Computed values

Compound	Symmetry	Theory	Remark	Result
HgP<sub>2</sub>	No. 194	MACE-MPA-0 (machine-learned potential)	doubtful: it relaxed to a cell whose proportions differ from the given one's by over 8%	V/N 25 Å³ per atom
Zr<sub>3</sub>PdZn<sub>2</sub>	No. 99	DFT (PBEsol)	-	elastic stiffness constant C<sub>33</sub> 152.9 GPa; elastic stiffness constant C<sub>44</sub> 70.33 GPa; orientationally averaged unscreened plasma frequency 3.171 eV; in-plane Drude plasma frequency 3.499 eV; unscreened plasma frequency along c 2.383 eV; directionally averaged resistivity–mean free path product 17.83 10⁻¹⁶ Ω m²
ScPt<sub>2</sub>In	No. 194	r2SCAN+D3(BJ)-ATM	-	theoretical band gap 0.0 eV
Cd<sub>4</sub>SnS<sub>5</sub>	No. 139	TM	-	formation energy from the elements -0.6 eV per atom